First-principles data

Calculations on the complex formed by N substituting for O and Na substituting for Zn in zincite (zinc oxide) (defect charge +2, C1 point symmetry) with r2SCAN meta-GGA yield a bond length r(N–O) in the defect centre of 1.256 Å and a total spin moment m_spin of 2 Bohr magnetons. Calculations on an N atom (bonded to O and N) of intact adsorbed N2O on bare Al(111) slab (adsorption density 0.91 nm⁻²) with r2SCAN+rVV10 (remark: at best metastable, as a reacted form is lower) yield a length of the N–O bond of 1.31 Å, a length of the N–N bond of 1.34 Å and a z coordinate relative to the highest non-hydrogen atom of the slab without adsorbate of 2.3 Å.